Cl2(ads) on bare monoclinic-phase ZrO2(-111) (coverage 0.75 per nm², reacted: split into Cl (on O) and Cl (on Zr), 1 Cl-Cl bond opened) was studied in rev-vdW-DF2//r2SCAN+rVV10 (remark: not checked against measurements; other products may be lower), where its reactive adsorption energy E_ads vs. gas-phase adsorbate (more negative = stronger binding) equals -1.22 eV. MeSH adsorbed on bare NiSi(010), in the setting Pnma, whose b is the shortest axis (coverage 0.89 per nm², reacted: split into CH3S (on Si) and H (on Si), 1 S-H bond opened) was studied in r2SCAN+rVV10 (remark: not checked against measurements; the thin slab distorts; the surface is metastable, as it has a lower form; other products may be lower), where its reactive adsorption energy E_ads vs. gas-phase adsorbate (more negative = stronger binding) equals -2.26 eV. Within rev-vdW-DF2//r2SCAN+rVV10, hexafluoroacetylacetone (enol) adsorbed on bare anatase TiO2(101) (coverage 0.86 per nm², reacted: split into C5HO2F6 (on Ti) and H (on O), 1 O-H bond opened) (remark: not checked against measurements; other products may be lower) is found to have a reactive adsorption energy E_ads vs. gas-phase adsorbate (more negative = stronger binding) of -1.18 eV. SiH4 adsorbed on the clean RuO2(110) surface (coverage 0.85 per nm², reacted: split into SiH2 (on O and Ru), H (on O) and H (on Ru), 2 Si-H bonds opened) was studied in RPBE (remark: the same calculation in r2SCAN+rVV10 missed its lab check; the slab's magnetism is unchecked; other products may be lower), where its reactive adsorption energy E_ads vs. gas-phase adsorbate (more negative = stronger binding) equals -2.31 eV. acetic acid adsorbed on bare monoclinic HfO2(001) (coverage 0.95 per nm², reacted: split into C2H3O (on Hf and O) and OH (on Hf), 1 C-O bond opened) was studied in rev-vdW-DF2//r2SCAN+rVV10 (remark: the surface is metastable, as it has a lower form; other products may be lower), where its reactive adsorption energy E_ads vs. gas-phase adsorbate (more negative = stronger binding) equals -3.16 eV. EtI adsorbed on bare β-Mo2N(001) (coverage 0.69 per nm², reacted: split into C2H5 (on Mo) and I (on Mo), 1 I-C bond opened) was studied in rev-vdW-DF2 (remark: the same calculation in r2SCAN+rVV10 missed its lab check; the surface is metastable, as it has a lower form; other products may be lower), where its reactive adsorption energy E_ads vs. gas-phase adsorbate (more negative = stronger binding) equals -3.04 eV. Br2 adsorbate on Si(111) with a complete Si–H termination layer (coverage 0.87 per nm², reacted: split into 2 × Br (on Si), 1 Br-Br bond opened) was studied in RPBE-D3//r2SCAN+rVV10 (remark: not checked against measurements; other products may be lower), where its reactive adsorption energy E_ads vs. gas-phase adsorbate (more negative = stronger binding) equals -1.72 eV. Within rev-vdW-DF2//r2SCAN+rVV10, CO2 adsorbed on α-cristobalite SiO2(101) with 4.9 Si-CH3 per nm² (coverage 0.61 per nm², reacted: C2H3O2 (with CH3 from the surface, on Si)) (remark: not checked against measurements; other products may be lower) is found to have a reactive adsorption energy E_ads vs. gas-phase adsorbate (more negative = stronger binding) of -0.75 eV. GeH4 adsorbed on the clean AlN(10-10) surface (coverage 1.08 per nm², reacted: split into GeH3 (on N) and H (on Al), 1 Ge-H bond opened) was studied in r2SCAN+rVV10 (remark: not checked against measurements; other products may be lower), where its reactive adsorption energy E_ads vs. gas-phase adsorbate (more negative = stronger binding) equals -2.05 eV. CF2 on the hydroxylated (0001) surface of hexagonal La2O3 carrying 10.0 OH groups per nm² (coverage 0.83 per nm², reacted: split into CO (with O from the surface, unbound) and 2 × F (on La), 2 C-F bonds opened) was studied in r2SCAN+rVV10 (remark: not checked against measurements; one of several forms of this termination; the surface is metastable, as it has a lower form; other products may be lower), where its reactive adsorption energy E_ads vs. gas-phase adsorbate (more negative = stronger binding) equals -4.50 eV. HCOOH on Co(0001)-(1×1)-H with H in fcc hollow sites (coverage 1.19 per nm², reacted: CH3O2 (with H from the surface, on Co)) was studied in vdW-DF2 (remark: not checked against measurements; other products may be lower), where its reactive adsorption energy E_ads vs. gas-phase adsorbate (more negative = stronger binding) equals -0.01 eV. Si2Cl6 on clean amorphous InGaZnO4 (coverage 0.86 per nm², reacted: split into Si2Cl5 (on O and Zn) and Cl (on Ga), 1 Si-Cl bond opened) was studied in ωB97M-V//r2SCAN+rVV10 (remark: not checked against measurements; one small patch, and a learned potential made the glass; other products may be lower), where its reactive adsorption energy E_ads vs. gas-phase adsorbate (more negative = stronger binding) equals -3.45 eV. AlMe3 adsorbed on bare amorphous Al2O3 (coverage 0.90 per nm², reacted: split into AlC2H6 (on Al and O) and CH3 (on Al), 1 Al-C bond opened) was studied in rev-vdW-DF2//r2SCAN+rVV10 (remark: not checked against measurements; one small patch, and a learned potential made the glass; counts from the monomer, though the vapour can be largely dimers; other products may be lower), where its reactive adsorption energy E_ads vs. gas-phase adsorbate (more negative = stronger binding) equals -2.85 eV. InMe3 adsorbed on fluorinated wurtzite ZnO(10-10), with 11.9 F per nm² (coverage 0.75 per nm², reacted: split into InC2H6 (on F and O) and CH3 (on Zn), 1 In-C bond opened) was studied in ωB97M-V//r2SCAN+rVV10 (remark: not checked against measurements; the surface is metastable, as it has a lower form; other products may be lower), where its reactive adsorption energy E_ads vs. gas-phase adsorbate (more negative = stronger binding) equals -1.75 eV. NiCp2 adsorbed on bare TiN(100) (coverage 0.86 per nm², reacted: split into NiC5H5 (on N) and C5H5 (on Ti), 5 Ni-C bonds opened) was studied in vdW-DF2 (remark: the same calculation in r2SCAN+rVV10 missed its lab check; other products may be lower), where its reactive adsorption energy E_ads vs. gas-phase adsorbate (more negative = stronger binding) equals -2.04 eV. Within rev-vdW-DF2, GaMe3 adsorbed on bare Rh(111) (coverage 1.01 per nm², reacted: split into GaCH3 (on Rh) and 2 × CH3 (on Rh), 2 Ga-C bonds opened) (remark: the same calculation in r2SCAN+rVV10 missed its lab check) is found to have a reactive adsorption energy E_ads vs. gas-phase adsorbate (more negative = stronger binding) of -2.62 eV.